{"formula": "Ca3Cd2O5", "sg": "Immm, orthorhombic", "xc": "r2SCAN+rVV10", "bulk modulus [GPa]": 132}